Calculated properties

At the r2SCAN+rVV10 with HSE06 band edges level, the Ruᵢ defect in GeAsSe (Pnna) (remark: a lower state may be missing) shows a zero-phonon line (ZPL) for electron capture at q = +1 of 1.35 eV, a reorganisation energy λ for electron capture by a centre of charge +1 of 0.22 eV, a mean phonon energy ħω for electron capture at q = +1 of 19 meV, a lower limit of the Huang-Rhys parameter for electron capture at q = +1 of 11.8, a classical electron capture barrier for charge state +1 of 1.45 eV and an emission FWHM at 300 K for electron capture in charge state +1 of 0.26 eV.
At the HSE06 level, interstitial Ni in zinc-blende GaAs (F-43m) (remark: a lower state may be missing; this method missed its lab check on levels) shows a zero-phonon line (ZPL) for electron capture at q = +1 of 0.74 eV, a reorganisation energy λ for electron capture by a centre of charge +1 of 0.19 eV, a mean phonon energy ħω for electron capture at q = +1 of 24 meV, a lower limit of the Huang-Rhys parameter for electron capture at q = +1 of 7.8, a classical electron capture barrier for charge state +1 of 0.40 eV and a photoluminescence peak energy for radiative recombination of a conduction-band electron with the defect in charge state +1 of 0.55 eV.
At the DD-RSH-CAM level, the Moᵢ defect in Si-I (remark: a lower state may be missing; this method missed its lab check on levels) shows a zero-phonon line (ZPL) for electron capture at q = +1 of 0.79 eV, a reorganisation energy λ for electron capture by a centre of charge +1 of 0.09 eV, a mean phonon energy ħω for electron capture at q = +1 of 37 meV, a lower limit of the Huang-Rhys parameter for electron capture at q = +1 of 2.4, a classical electron capture barrier for charge state +1 of 1.38 eV and a photoluminescence peak energy for radiative recombination of a conduction-band electron with the defect in charge state +1 of 0.70 eV.
According to DD-RSH-CAM, the Ruᵢ defect in rutile GeO₂ (P4₂/mnm) (remark: a lower state may be missing; this method missed its lab check on levels) has a zero-phonon line (ZPL) for electron capture at q = +3 of 2.63 eV, a reorganisation energy λ for electron capture by a centre of charge +3 of 0.93 eV, a mean phonon energy ħω for electron capture at q = +3 of 81 meV, a lower limit of the Huang-Rhys parameter for electron capture at q = +3 of 11.6, a classical electron capture barrier for charge state +3 of 0.77 eV and a photoluminescence peak energy for radiative recombination of a conduction-band electron with the defect in charge state +3 of 1.70 eV.
At the HSE06 level, the Gd_Ga defect in α-Ga₂O₃ (remark: a charge may not be stable) shows a zero-phonon line (ZPL) for electron capture at q = +1 of 4.14 eV, a reorganisation energy λ for electron capture by a centre of charge +1 of 1.41 eV, a mean phonon energy ħω for electron capture at q = +1 of 63 meV, a lower limit of the Huang-Rhys parameter for electron capture at q = +1 of 22.6, a classical electron capture barrier for charge state +1 of 1.32 eV and a photoluminescence peak energy for radiative recombination of a conduction-band electron with the defect in charge state +1 of 2.73 eV.
According to r2SCAN with HSE06 band edges, the Nᵢ defect in Pb₂ZrTiO₆ (R3m) (remark: a lower state may be missing) has a zero-phonon line (ZPL) for electron capture at q = 0 of 2.17 eV, a reorganisation energy λ for electron capture by a centre of charge 0 of 0.96 eV, a mean phonon energy ħω for electron capture at q = 0 of 69 meV, a classical electron capture barrier for charge state 0 of 0.38 eV and an emission FWHM at 300 K for electron capture in charge state 0 of 0.65 eV.
At the r2SCAN with HSE06 band edges level, Ti on C's site in 4H-SiC (P63mc) (on the 2b site with 4 Si neighbours at a mean 1.88 Å) (remark: this method missed its lab check on levels) shows a no-phonon line energy for hole trapping by the defect in charge state +1 of 1.64 eV, a Franck–Condon shift for hole capture at charge +1 of 0.29 eV, a mean phonon energy of the q → q + 1 hole-capture transition with q = +1 of 83 meV, a S (Huang–Rhys, lower bound) for h⁺ capture at q = +1 of 3.5, a classical barrier ΔE_b for non-radiative hole capture in the +1 charge state of 1.55 eV and a PL FWHM (300 K, hole capture, initial charge +1) of 0.38 eV.
At the HSE06 level, interstitial Ru in zinc-blende ZnSe (F-43m) (remark: a lower state may be missing; this method missed its lab check on levels) shows a zero-phonon line (ZPL) for electron capture at q = +2 of 1.55 eV, a reorganisation energy λ for electron capture by a centre of charge +2 of 0.47 eV, a mean phonon energy ħω for electron capture at q = +2 of 20 meV, a lower limit of the Huang-Rhys parameter for electron capture at q = +2 of 23.5, a classical electron capture barrier for charge state +2 of 0.63 eV and a photoluminescence peak energy for radiative recombination of a conduction-band electron with the defect in charge state +2 of 1.08 eV.
At the DD-RSH-CAM level, the Pd_Ge defect in diamond-cubic Ge (remark: an unsure finite-size correction; this method missed its lab check on levels) shows a no-phonon line energy for hole trapping by the defect in charge state -1 of 0.46 eV, a Franck–Condon shift for hole capture at charge -1 of 0.17 eV, a mean phonon energy of the q → q + 1 hole-capture transition with q = -1 of 22 meV, a S (Huang–Rhys, lower bound) for h⁺ capture at q = -1 of 7.5, a classical barrier ΔE_b for non-radiative hole capture in the -1 charge state of 0.13 eV and an E_em (radiative h⁺ capture, initial charge -1) of 0.29 eV.
At the r2SCAN with HSE06 band edges level, the Clᵢ defect in sinoite (Si₂ON₂) (remark: a lower state may be missing) shows a zero-phonon line (ZPL) for electron capture at q = 0 of 4.60 eV, a reorganisation energy λ for electron capture by a centre of charge 0 of 1.40 eV, a mean phonon energy ħω for electron capture at q = 0 of 72 meV, a lower limit of the Huang-Rhys parameter for electron capture at q = 0 of 19.4, a classical electron capture barrier for charge state 0 of 1.83 eV and an emission FWHM at 300 K for electron capture in charge state 0 of 0.79 eV.
According to HSE06, the Sb_S defect in zinc blende CdS (F4̄3m) (remark: not checked against measurements) has a zero-phonon line (ZPL) for electron capture at q = 0 of 0.83 eV, a reorganisation energy λ for electron capture by a centre of charge 0 of 0.44 eV, a mean phonon energy ħω for electron capture at q = 0 of 23 meV, a lower limit of the Huang-Rhys parameter for electron capture at q = 0 of 18.9, a classical electron capture barrier for charge state 0 of 0.09 eV and a photoluminescence peak energy for radiative recombination of a conduction-band electron with the defect in charge state 0 of 0.39 eV.
At the DD-RSH-CAM level, the W_Hf defect in 1T-HfS₂ (P3̄m1) shows a no-phonon line energy for hole trapping by the defect in charge state -1 of 1.17 eV, a Franck–Condon shift for hole capture at charge -1 of 0.39 eV, a mean phonon energy of the q → q + 1 hole-capture transition with q = -1 of 34 meV, a S (Huang–Rhys, lower bound) for h⁺ capture at q = -1 of 11.4, a classical barrier ΔE_b for non-radiative hole capture in the -1 charge state of 0.39 eV and an E_em (radiative h⁺ capture, initial charge -1) of 0.78 eV.
According to HSE06, interstitial Fe in AlSb (F-43m) (remark: a lower state may be missing; this method missed its lab check on levels) has a no-phonon line energy for hole trapping by the defect in charge state 0 of 1.33 eV, a Franck–Condon shift for hole capture at charge 0 of 0.10 eV, an E_em (radiative h⁺ capture, initial charge 0) of 1.23 eV and a PL FWHM (300 K, hole capture, initial charge 0) of 0.17 eV.
According to r2SCAN with HSE06 band edges, Be on Si's site in α-Si3N4 (P31c) (on the 6c site with 4 N neighbours at a mean 1.73 Å) has a zero-phonon line (ZPL) for electron capture at q = -1 of 4.27 eV, a reorganisation energy λ for electron capture by a centre of charge -1 of 0.65 eV, a mean phonon energy ħω for electron capture at q = -1 of 99 meV, a lower limit of the Huang-Rhys parameter for electron capture at q = -1 of 6.5, a classical electron capture barrier for charge state -1 of 5.06 eV and an emission FWHM at 300 K for electron capture in charge state -1 of 0.61 eV.
According to r2SCAN+rVV10 with HSE06 band edges, Ta on Al's site in In3AlAs4 (P-43m) (an ordered alloy) has a no-phonon line energy for hole trapping by the defect in charge state +1 of 0.53 eV, a Franck–Condon shift for hole capture at charge +1 of 0.12 eV and a PL FWHM (300 K, hole capture, initial charge +1) of 0.18 eV.
At the DD-RSH-CAM level, the In_Ba defect in rhombohedral BaTiO₃ (remark: a charge may not be stable; this method missed its lab check on levels) shows a no-phonon line energy for hole trapping by the defect in charge state 0 of 3.37 eV, a Franck–Condon shift for hole capture at charge 0 of 1.22 eV, a mean phonon energy of the q → q + 1 hole-capture transition with q = 0 of 45 meV, a S (Huang–Rhys, lower bound) for h⁺ capture at q = 0 of 27.5, a classical barrier ΔE_b for non-radiative hole capture in the 0 charge state of 0.94 eV and an E_em (radiative h⁺ capture, initial charge 0) of 2.14 eV.
At the DD-RSH-CAM level, the Sc_Nb defect in B-Nb₂O₅ (C2/c) shows a zero-phonon line (ZPL) for electron capture at q = -1 of 2.92 eV, a reorganisation energy λ for electron capture by a centre of charge -1 of 1.76 eV, a mean phonon energy ħω for electron capture at q = -1 of 53 meV, a lower limit of the Huang-Rhys parameter for electron capture at q = -1 of 33.0, a classical electron capture barrier for charge state -1 of 0.19 eV and a photoluminescence peak energy for radiative recombination of a conduction-band electron with the defect in charge state -1 of 1.17 eV.
According to r2SCAN with HSE06 band edges, the Feᵢ defect in zinc blende AlP (remark: a lower state may be missing) has a zero-phonon line (ZPL) for electron capture at q = +2 of 1.67 eV, a reorganisation energy λ for electron capture by a centre of charge +2 of 0.20 eV, a mean phonon energy ħω for electron capture at q = +2 of 45 meV, a lower limit of the Huang-Rhys parameter for electron capture at q = +2 of 4.4, a classical electron capture barrier for charge state +2 of 2.72 eV and an emission FWHM at 300 K for electron capture in charge state +2 of 0.27 eV.
At the DD-RSH-CAM level, the Si_N defect in wurtzite GaN (P6₃mc) (remark: this method missed its lab check on levels) shows a no-phonon line energy for hole trapping by the defect in charge state -1 of 2.14 eV, a Franck–Condon shift for hole capture at charge -1 of 0.51 eV, a mean phonon energy of the q → q + 1 hole-capture transition with q = -1 of 64 meV, a S (Huang–Rhys, lower bound) for h⁺ capture at q = -1 of 7.9, a classical barrier ΔE_b for non-radiative hole capture in the -1 charge state of 1.31 eV and an E_em (radiative h⁺ capture, initial charge -1) of 1.63 eV.
At the r2SCAN with HSE06 band edges level, interstitial Ti in HfO2 (P42/nmc) (remark: a lower state may be missing; a charge may not be stable) shows a no-phonon line energy for hole trapping by the defect in charge state +3 of 3.48 eV, a Franck–Condon shift for hole capture at charge +3 of 1.21 eV, a mean phonon energy of the q → q + 1 hole-capture transition with q = +3 of 60 meV, a classical barrier ΔE_b for non-radiative hole capture in the +3 charge state of 1.06 eV and a PL FWHM (300 K, hole capture, initial charge +3) of 0.70 eV.
At the r2SCAN+rVV10 with HSE06 band edges level, the Al_Ge defect in alpha-GeTe (remark: a charge may not be stable; this method missed its lab check on levels) shows a no-phonon line energy for hole trapping by the defect in charge state -1 of 0.41 eV, a Franck–Condon shift for hole capture at charge -1 of 0.09 eV and a PL FWHM (300 K, hole capture, initial charge -1) of 0.16 eV.
According to r2SCAN with HSE06 band edges, the As_Zr defect in monoclinic ZrO₂ (P2₁/c) (remark: this method missed its lab check on levels) has a no-phonon line energy for hole trapping by the defect in charge state 0 of 2.71 eV, a Franck–Condon shift for hole capture at charge 0 of 1.71 eV, a mean phonon energy of the q → q + 1 hole-capture transition with q = 0 of 40 meV, a S (Huang–Rhys, lower bound) for h⁺ capture at q = 0 of 42.7, a classical barrier ΔE_b for non-radiative hole capture in the 0 charge state of 0.15 eV and a PL FWHM (300 K, hole capture, initial charge 0) of 0.76 eV.
According to HSE06, the Au_Al defect in zinc blende AlAs has a zero-phonon line (ZPL) for electron capture at q = 0 of 1.28 eV, a reorganisation energy λ for electron capture by a centre of charge 0 of 0.18 eV, a mean phonon energy ħω for electron capture at q = 0 of 33 meV, a lower limit of the Huang-Rhys parameter for electron capture at q = 0 of 5.4, a classical electron capture barrier for charge state 0 of 1.68 eV and a photoluminescence peak energy for radiative recombination of a conduction-band electron with the defect in charge state 0 of 1.10 eV.
According to r2SCAN with HSE06 band edges, the Cl_F defect in CaF₂ (Fm3̄m) (remark: the carriers may be the host's own; a charge may not be stable) has a zero-phonon line (ZPL) for electron capture at q = +1 of 7.78 eV, a reorganisation energy λ for electron capture by a centre of charge +1 of 2.00 eV, a mean phonon energy ħω for electron capture at q = +1 of 43 meV, a lower limit of the Huang-Rhys parameter for electron capture at q = +1 of 46.1, a classical electron capture barrier for charge state +1 of 4.19 eV and an emission FWHM at 300 K for electron capture in charge state +1 of 0.84 eV.
At the DD-RSH-CAM level, the Au_Mo defect in molybdenite (MoS₂) (P6₃/mmc) shows a zero-phonon line (ZPL) for electron capture at q = 0 of 0.78 eV, a reorganisation energy λ for electron capture by a centre of charge 0 of 0.04 eV, a photoluminescence peak energy for radiative recombination of a conduction-band electron with the defect in charge state 0 of 0.74 eV and an emission FWHM at 300 K for electron capture in charge state 0 of 0.11 eV.
According to r2SCAN with HSE06 band edges, the Ge_Ta defect in B-Ta₂O₅ (remark: a charge may not be stable; this method missed its lab check on levels) has a zero-phonon line (ZPL) for electron capture at q = 0 of 3.70 eV, a reorganisation energy λ for electron capture by a centre of charge 0 of 0.74 eV, a mean phonon energy ħω for electron capture at q = 0 of 65 meV, a lower limit of the Huang-Rhys parameter for electron capture at q = 0 of 11.4, a classical electron capture barrier for charge state 0 of 2.95 eV and an emission FWHM at 300 K for electron capture in charge state 0 of 0.56 eV.
According to r2SCAN with HSE06 band edges, the Ta_Hf defect in ordered Hf₀.₅Zr₀.₅O₂ (Cmmm) (remark: this method missed its lab check on levels) has a no-phonon line energy for hole trapping by the defect in charge state 0 of 4.44 eV, a Franck–Condon shift for hole capture at charge 0 of 1.08 eV, a mean phonon energy of the q → q + 1 hole-capture transition with q = 0 of 80 meV, a S (Huang–Rhys, lower bound) for h⁺ capture at q = 0 of 13.5, a classical barrier ΔE_b for non-radiative hole capture in the 0 charge state of 2.62 eV and a PL FWHM (300 K, hole capture, initial charge 0) of 0.72 eV.
According to HSE06, the Ca_C defect in diamond (C) has a zero-phonon line (ZPL) for electron capture at q = 0 of 2.92 eV, a reorganisation energy λ for electron capture by a centre of charge 0 of 0.32 eV, a mean phonon energy ħω for electron capture at q = 0 of 92 meV, a lower limit of the Huang-Rhys parameter for electron capture at q = 0 of 3.5, a classical electron capture barrier for charge state 0 of 5.20 eV and a photoluminescence peak energy for radiative recombination of a conduction-band electron with the defect in charge state 0 of 2.59 eV.
According to DD-RSH-CAM, the Bi_Ga defect in ordered Ga₀.₁₂₅Al₀.₈₇₅N (Cm) (alloy with ordered site occupancies) has a no-phonon line energy for hole trapping by the defect in charge state 0 of 3.31 eV, a Franck–Condon shift for hole capture at charge 0 of 0.75 eV, a mean phonon energy of the q → q + 1 hole-capture transition with q = 0 of 68 meV, a S (Huang–Rhys, lower bound) for h⁺ capture at q = 0 of 11.1, a classical barrier ΔE_b for non-radiative hole capture in the 0 charge state of 2.18 eV and an E_em (radiative h⁺ capture, initial charge 0) of 2.56 eV.
According to HSE06, the S_N defect in h-BN (remark: this method missed its lab check on levels) has a no-phonon line energy for hole trapping by the defect in charge state 0 of 4.00 eV, a Franck–Condon shift for hole capture at charge 0 of 0.64 eV, a mean phonon energy of the q → q + 1 hole-capture transition with q = 0 of 94 meV, a S (Huang–Rhys, lower bound) for h⁺ capture at q = 0 of 6.8, a classical barrier ΔE_b for non-radiative hole capture in the 0 charge state of 4.43 eV and an E_em (radiative h⁺ capture, initial charge 0) of 3.36 eV.
According to r2SCAN with HSE06 band edges + a polaron self-interaction correction, the P_Ti defect in rutile TiO₂ (P4₂/mnm) (remark: this method missed its lab check on levels) has a no-phonon line energy for hole trapping by the defect in charge state 0 of 3.07 eV, a Franck–Condon shift for hole capture at charge 0 of 0.67 eV, a mean phonon energy of the q → q + 1 hole-capture transition with q = 0 of 77 meV, a S (Huang–Rhys, lower bound) for h⁺ capture at q = 0 of 8.6, a classical barrier ΔE_b for non-radiative hole capture in the 0 charge state of 2.16 eV and a PL FWHM (300 K, hole capture, initial charge 0) of 0.56 eV.
At the DD-RSH-CAM level, the F_Se defect in 2H-WSe₂ (P6₃/mmc) (remark: this method missed its lab check on levels) shows a zero-phonon line (ZPL) for electron capture at q = +1 of 0.79 eV.